Simulation summary

[rev-vdW-DF2] Sn4Si4C5Ge3 in P3m1, (10-10) biaxial strain, ε_∥ = +2.25%, ε_⊥ = 0: D(E) averaged from about 0.4 eV below to about 0.4 eV above E_F = 0.150 states/eV per atom, elastic strain energy = 8.098 meV atom⁻¹, average of the two in-plane principal stresses (tension taken as positive) = 3.051 GPa
[vdW-DF-C09] Ti3NbCo12 in Cmmm, P = 2.5 GPa: D(E) averaged from about 0.4 eV below to about 0.4 eV above E_F = 1.239 states/eV per atom
[DFT (PBE)] WSiC2 in P3m1, -0.5% axial strain in the [11-20] direction: D(E) averaged from about 0.4 eV below to about 0.4 eV above E_F = 0.332 states/eV per atom
[WC] CuSeS in Pca21, (001) biaxial strain, ε_∥ = +3%, ε_⊥ = 0: D(E) averaged from about 0.4 eV below to about 0.4 eV above E_F = 0.585 states/eV per atom, elastic strain energy = 17.88 meV atom⁻¹, average of the two in-plane principal stresses (tension taken as positive) = 5.022 GPa
[LAK] W6ZnSiSe6 in P-6, +2.25% axial strain in the [0001] direction: D(E) averaged from about 0.4 eV below to about 0.4 eV above E_F = 0.280 states/eV per atom
[WC] WGeSi in Cm: D(E) averaged from about 0.4 eV below to about 0.4 eV above E_F = 0.197 states/eV per atom
[DFT (LDA)] Ta2C (tantalum hemicarbide) in Fd-3m (remark: doubtful: the average over energy may be far from the value at the Fermi level itself, and can even change the other way): D(E) averaged from about 0.4 eV below to about 0.4 eV above E_F = 0.674 states/eV per atom
[AM05] MnB2 (manganese diboride) in P6/mmm, (0001)-plane biaxial strain: -1.5%: D(E) averaged from about 0.4 eV below to about 0.4 eV above E_F = 0.289 states/eV per atom, highest spin moment of any atom = 2.082 Bohr magnetons, elastic strain energy = 6.696 meV atom⁻¹, average of the two in-plane principal stresses (tension taken as positive) = -9.365 GPa [experiment: unstrained MnB2 (P6/mmm): ordered moment 2.6 μB (for Mn, 77 K)]